## Hf₂Ti₃MoN₆ [P3̄m1]
PBEsol results
remark: without LO-TO splitting
highest Γ-point phonon frequency: 570 cm⁻¹

## In₂Ga₂P₃Sb [Amm2]
r2SCAN results
remark: without LO-TO splitting
highest Γ-point phonon frequency: 336 cm⁻¹

## Mo₃Nb [Cmcm]
PET-OMAD-S (machine-learned potential) results
remark: without LO-TO splitting
highest Γ-point phonon frequency: 259 cm⁻¹

## InGaPSb [Pmm2]
PET-OMAD-S (machine-learned potential) results
remark: without LO-TO splitting
highest Γ-point phonon frequency: 309 cm⁻¹

## InGa₃P₂Bi₂ [Amm2]
SevenNet-0 (machine-learned potential) results
remark: doubtful: it relaxed to a cell whose proportions differ from the given one's by over 8%; without LO-TO splitting
highest Γ-point phonon frequency: 297 cm⁻¹

## CsRbLi₄AsP [Pmm2]
HSE06 results
remark: without LO-TO splitting
highest Γ-point phonon frequency: 462 cm⁻¹

## RbLiZnF₆ [P312], uniaxial ε_[0001] = +1.5%, ε_⊥ = 0
LDA results
remark: without LO-TO splitting
highest Γ-point phonon frequency: 500 cm⁻¹

## CaAgAl₄ [F4̄3m]
PBEsol results
remark: without LO-TO splitting
highest Γ-point phonon frequency: 403 cm⁻¹

## ZrCo3B [Pm-3m]
r2SCAN results
remark: without LO-TO splitting
highest Γ-point phonon frequency: 675 cm⁻¹

## In₂Ga₄PBi₅ [P3m1]
r2SCAN results
remark: without LO-TO splitting
highest Γ-point phonon frequency: 320 cm⁻¹

## HfCu3S4 [P-43m]
HSE06 results
remark: without LO-TO splitting
highest Γ-point phonon frequency: 392 cm⁻¹

## MgYIr₂Ge₂ [P3̄m1]
PBEsol results
remark: without LO-TO splitting
highest Γ-point phonon frequency: 345 cm⁻¹